ordered Sn0.75Si0.25 (I-42d, tetragonal), (110)-oriented surface, 11.2 Å thick layer by DFT (LDA) -> density of states within about 0.2 eV of the Fermi level 0.374 states/eV per atom
NbP (P-6m2) by DFT (r2SCAN) -> density of states within about 0.2 eV of the Fermi level 0.233 states/eV per atom, mean Fermi velocity 3.400 10⁵ m/s
MnP-type platinum monogermanide (Pnma, orthorhombic) by DFT (r2SCAN) -> density of states within about 0.2 eV of the Fermi level 0.234 states/eV per atom
Ta2NbSi6 (C222, orthorhombic), (001)-oriented surface, 19.7 Å thick layer by rev-vdW-DF2 -> density of states within about 0.2 eV of the Fermi level 0.557 states/eV per atom
TaSiAs (P4/nmm, tetragonal) by DFT (LDA) -> density of states within about 0.2 eV of the Fermi level 0.252 states/eV per atom
TaNbC (P3m1, trigonal) by optB88-vdW -> density of states within about 0.2 eV of the Fermi level 0.296 states/eV per atom
SrScSi4 (I-4m2), (100) surface, 8.4 Å film by DFT (r2SCAN) (remark: doubtful) -> density of states within about 0.2 eV of the Fermi level 0.354 states/eV per atom
fluorite-type CoSi2 (Fm-3m), (111) surface, 18.6 Å film by DFT (r2SCAN) -> density of states within about 0.2 eV of the Fermi level 0.467 states/eV per atom
PtCuSn2 (P-3m1), (10-10) surface, 14.2 Å film by DFT (LDA) -> density of states within about 0.2 eV of the Fermi level 0.404 states/eV per atom
TiCoSi (P-62m), (10-10) surface, 15.6 Å film by DFT (r2SCAN) -> density of states within about 0.2 eV of the Fermi level 0.841 states/eV per atom
CoAg (R-3m, rhombohedral) by DFT (LDA) -> density of states within about 0.2 eV of the Fermi level 1.276 states/eV per atom, mean Fermi velocity 2.906 10⁵ m/s, spin polarisation near the Fermi level -76.34 %, largest spin moment on one atom 1.722 μB
CuAu3 (Pm-3m) by DFT (PBEsol) (remark: doubtful) -> density of states within about 0.2 eV of the Fermi level 0.243 states/eV per atom
1T-tantalum disulfide, free-standing 2D crystal, layer number N = 1 by DFT (PBE) -> density of states within about 0.2 eV of the Fermi level 0.490 states/eV per atom
Fe2Ni3 (C2/m), (100) surface, 10.8 Å film by DFT (PBE) -> density of states within about 0.2 eV of the Fermi level 1.073 states/eV per atom, spin polarisation near the Fermi level -70.18 %, largest spin moment on one atom 2.848 μB
ZnSiSb2 (R3m, rhombohedral), (11-20)-oriented surface, 10.7 Å thick layer by optB88-vdW (remark: doubtful) -> density of states within about 0.2 eV of the Fermi level 0.264 states/eV per atom
ordered W0.5Mo0.5 (Cmme, orthorhombic), (010)-oriented surface, 8.9 Å thick layer by DFT (r2SCAN) -> density of states within about 0.2 eV of the Fermi level 0.743 states/eV per atom
LiAuSn, film, in (10-10) orientation,, ≈8 Å thick, Sn → Sb substitution at the outermost Sn sites by RPBE -> density of states within about 0.2 eV of the Fermi level 0.261 states/eV per atom
PtCuAl4 (R-3m, rhombohedral), (11-20)-oriented surface, 8.2 Å thick layer by r²SCAN+SOC -> density of states within about 0.2 eV of the Fermi level 0.394 states/eV per atom
VW3Ge2Si6 (C2/m, monoclinic), (100)-oriented surface, 11.8 Å thick layer by DFT (PBEsol) -> density of states within about 0.2 eV of the Fermi level 0.580 states/eV per atom
PtGe4 (P4/nbm, tetragonal), (101)-oriented surface, 7.6 Å thick layer by DFT (r2SCAN) -> density of states within about 0.2 eV of the Fermi level 0.272 states/eV per atom
vanadium carbide (VC), film, in (001) orientation,, ≈8 Å thick, V → W substitution at the outermost V sites by DFT (r2SCAN) -> density of states within about 0.2 eV of the Fermi level 0.532 states/eV per atom
indium bismuthide (InBi) (P4/nmm, tetragonal), (100)-oriented surface, 9.8 Å thick layer by DFT (PBEsol) (remark: doubtful) -> density of states within about 0.2 eV of the Fermi level 0.404 states/eV per atom
CoCu2 (Fm-3m, cubic), (110)-oriented surface, 9.8 Å thick layer by DFT (PBEsol) -> density of states within about 0.2 eV of the Fermi level 1.615 states/eV per atom, spin polarisation near the Fermi level -83.94 %, largest spin moment on one atom 1.852 μB
Pt2Pd3 (Immm), (010) surface, 7.9 Å film by DFT (PBEsol) -> density of states within about 0.2 eV of the Fermi level 1.933 states/eV per atom
Ti3Sn (Cmcm, orthorhombic), (001)-oriented surface, 7.0 Å thick layer by r²SCAN+rVV10 -> density of states within about 0.2 eV of the Fermi level 1.616 states/eV per atom
RuCoAl2 (P21, monoclinic), (001)-oriented surface, 4.7 Å thick layer by DFT (LDA) -> density of states within about 0.2 eV of the Fermi level 1.146 states/eV per atom
Heusler MgNi2Sn, (110)-oriented surface, 8.7 Å thick layer by revPBE -> density of states within about 0.2 eV of the Fermi level 0.583 states/eV per atom
bcc iron (Im-3m, cubic) by DFT (PBEsol) -> density of states within about 0.2 eV of the Fermi level 0.972 states/eV per atom, mean Fermi velocity 3.925 10⁵ m/s, spin polarisation near the Fermi level 46.61 %, largest spin moment on one atom 2.237 μB; vs experiment: ordered moment = 2.2 μB (bcc, for Fe, 0 K, neutron diffraction)
copper (Cu), (111)-oriented surface, 12.6 Å thick layer by DFT (r2SCAN) -> density of states within about 0.2 eV of the Fermi level 0.306 states/eV per atom
TaNbN2, (010) film, about 12 Å thick (on the ordered crystal's own axes), with P for the outermost N by DFT (PBE) -> density of states within about 0.2 eV of the Fermi level 0.498 states/eV per atom
IrCoAl2, film, in (110) orientation,, with a thickness of about 8 Å by DFT (r2SCAN) -> density of states within about 0.2 eV of the Fermi level 0.550 states/eV per atom
titanium monosilicide (TiSi) (Cmmm, orthorhombic), (010)-oriented surface, 8.4 Å thick layer by DFT (PBE) -> density of states within about 0.2 eV of the Fermi level 0.892 states/eV per atom